DFT (PBEsol) predicts that BeI3Rb [#12] has an electron effective mass of 0.29 m0.

mBJ gives O6SeW [#148] an electron effective mass of 0.71 m0.

DFT (PBEsol) predicts that a free-standing 2D crystal of BrHHfS [#160] (number of layers: 1) has an electron effective mass of 2.17 m0.

WC predicts that AgCs3F4 [#71] has an electron effective mass of 0.63 m0.

DFT (PBEsol) predicts that Cd6Mg4SSe3Te6 [#5] has an electron effective mass of 0.12 m0.

HSE06 hybrid DFT predicts that Al2H2O10SeTe [#5] has an electron effective mass of 0.57 m0.

r²SCAN+rVV10 predicts that BeCl6SbTl [#143] (remark: doubtful) has an electron effective mass of 1.40 m0.

mBEEF gives a free-standing 2D crystal of Hf3S2Se2Te2 [#5] (number of layers: 1) an electron effective mass of 0.37 m0.

DFT (PBEsol) predicts that AgBO2 [#15] has an electron effective mass of 0.71 m0.

EV93 predicts that AgCuHgS4Si [#82] has an electron effective mass of 0.21 m0.

r²SCAN+D3(BJ) predicts that a free-standing 2D crystal of Se4SnZr [#36] (number of layers: 1) has an electron effective mass of 0.59 m0.

DFT (PBEsol) predicts that LuO3Sc [#194] has an electron effective mass of 0.88 m0.